First-principles data

We ran r2SCAN on an In atom (bonded to 5 O; 3.90 Å from the defect) at interstitial H (charge -1; as H on metal; nearest metals Zn at 1.7 Å, Zn at 1.7 Å, Zn at 2.7 Å, In at 2.9 Å and Zn at 3.0 Å) in amorphous In-Ga-Zn oxide (In:Ga:Zn = 1:1:2) (remark: not checked against measurements; a learned potential made the glass; usually not the lowest form at this charge; without the cell's charged background, about 0.2 eV higher per unit of positive charge; with the core hole its sign may differ) and found that its initial-state In 1s core-level binding energy shift relative to the In average in the defect-free film is 0.08 eV and its change in the atom's initial-state In 1s binding energy on introducing the defect is 0.08 eV.
When an In atom (bonded to 5 O; 3.22 Å from the defect) at an O vacancy holding two H (charge 0; as two H on metals; the missing O was bonded to 1 Ga and 3 Zn; nearest metals Zn at 1.7 Å, Zn at 1.9 Å, Zn at 2.5 Å, Ga at 3.1 Å and In at 3.4 Å) in a-InGaZnO4 is calculated with r2SCAN (remark: not checked against measurements; a learned potential made the glass; with the core hole its sign may differ), the initial-state In 1s core-level binding energy shift relative to the In average in the defect-free film is 0.32 eV and the change in the atom's initial-state In 1s binding energy on introducing the defect is 0.04 eV.
We ran r2SCAN on an In atom (bonded to 6 O; 3.90 Å from the defect) at interstitial H (charge -1; as H on metal; nearest metals In at 1.9 Å, In at 1.9 Å, In at 2.6 Å, In at 2.6 Å and In at 3.8 Å) in amorphous In2O3 (remark: not checked against measurements; a learned potential made the glass; usually not the lowest form at this charge; without the cell's charged background, about 0.2 eV higher per unit of positive charge; with the core hole its sign may differ) and found that its initial-state In 1s core-level binding energy shift relative to the In average in the defect-free film is -0.36 eV and its change in the atom's initial-state In 1s binding energy on introducing the defect is -0.01 eV.
When an In atom (neighbours O at 2.03, 2.24, 2.25 and 2.28 Å; H at 1.74 Å; nearest metal Zn at 2.99 Å; 1.74 Å from the defect) at interstitial H (charge -1; as H on metal; nearest metals In at 1.7 Å, Zn at 2.4 Å, Zn at 2.4 Å, Zn at 2.5 Å and In at 2.8 Å) in amorphous In-Ga-Zn-O (In:Ga:Zn = 3:1:2) is calculated with r2SCAN (remark: not checked against measurements; a learned potential made the glass; usually not the lowest form at this charge; without the cell's charged background, about 0.2 eV higher per unit of positive charge; with the core hole its sign may differ), the initial-state In 1s core-level binding energy shift relative to the In average in the defect-free film is 0.34 eV and the change in the atom's initial-state In 1s binding energy on introducing the defect is 0.02 eV.
When an In atom (bonded to 5 O; to 6 O without the defect; 2.39 Å from the defect) at an O vacancy (charge +2; the missing O was bonded to 2 In, 1 Ga and 1 Zn; nearest metals Zn at 2.1 Å, In at 2.4 Å, Ga at 2.5 Å, In at 2.7 Å and Zn at 3.3 Å) in amorphous In-Ga-Zn oxide (In:Ga:Zn = 3:1:1) is calculated with r2SCAN (remark: not checked against measurements; a learned potential made the glass; includes a lasting rearrangement of the glass; without the cell's charged background, about 0.2 eV higher per unit of positive charge; with the core hole its sign may differ), the initial-state In 1s core-level binding energy shift relative to the In average in the defect-free film is -0.28 eV and the change in the atom's initial-state In 1s binding energy on introducing the defect is 0.26 eV.
When an In atom (bonded to 5 O; 2.44 Å from the defect) at interstitial H (charge -1; as a hydroxyl; nearest metals In at 2.4 Å, In at 2.5 Å, In at 2.5 Å, In at 2.6 Å and In at 3.1 Å) in amorphous In-Ga-Zn-O (In:Ga:Zn = 10:1:1) is calculated with r2SCAN (remark: not checked against measurements; a learned potential made the glass; it may ionize in a larger cell; metals trap two of the electrons, and in HSE06 such forms are almost never as stable as charge +1; includes a lasting rearrangement of the glass; without the cell's charged background, about 0.2 eV higher per unit of positive charge; with the core hole its sign may differ), the initial-state In 1s core-level binding energy shift relative to the In average in the defect-free film is 0.30 eV and the change in the atom's initial-state In 1s binding energy on introducing the defect is 0.58 eV.
When an In atom (bonded to 6 O; 2.76 Å from the defect) at interstitial H (charge +1; as a hydroxyl; nearest metals Ga at 2.4 Å, In at 2.7 Å, In at 2.8 Å, Ga at 3.1 Å and Ga at 3.3 Å) in non-crystalline In-Ga oxide of metal composition In:Ga = 1:1 is calculated with r2SCAN (remark: not checked against measurements; a learned potential made the glass; without the cell's charged background, about 0.2 eV higher per unit of positive charge; with the core hole its sign may differ), the initial-state In 1s core-level binding energy shift relative to the In average in the defect-free film is -0.24 eV and the change in the atom's initial-state In 1s binding energy on introducing the defect is -0.08 eV.
When an In atom (with a share of the trapped electrons; neighbours O at 2.09, 2.20, 2.21 and 2.30 Å; nearest metal In at 2.90 Å; 2.8 Å from the defect) at an O vacancy holding one H (charge -1; as H on metal; the missing O was bonded to 3 In and 1 Zn; nearest metals Zn at 1.9 Å, In at 2.2 Å, In at 2.2 Å, In at 2.8 Å and Zn at 3.5 Å) in amorphous In-Ga-Zn-O (In:Ga:Zn = 2:1:1) is calculated with r2SCAN (remark: not checked against measurements; a learned potential made the glass; it may ionize in a larger cell; metals trap two of the electrons, and in HSE06 such forms are almost never as stable as charge +1; without the cell's charged background, about 0.2 eV higher per unit of positive charge; with the core hole its sign may differ), the initial-state In 1s core-level binding energy shift relative to the In average in the defect-free film is 0.45 eV and the change in the atom's initial-state In 1s binding energy on introducing the defect is 0.41 eV.